Crystal	Space group	Case	Theory	Volume [Å³/atom]
monoclinic AlZr4SiC2	Pm	pressurized to 20 GPa	CHGNet 0.3.0 (machine-learned potential)	14.7
PbC5	P3m1	-	optB88-vdW	9.8